Computed values

DFT-r2SCAN gives Bi4UY3 in Pm-3m (remark: doubtful) a highest zone-centre vibration of the computed cell of 136.4 cm⁻¹.

WC predicts that Cu substituting for Ti (site 1 of 2) in hexagonal BaTiO3 in P63/mmc (1 in 6) (remark: doubtful: the moment doesn't fit the electron count, so bands are partly filled on this k-mesh) has a net spin moment of the cell of 1.116 μB and a largest spin moment on one atom of 0.631 μB.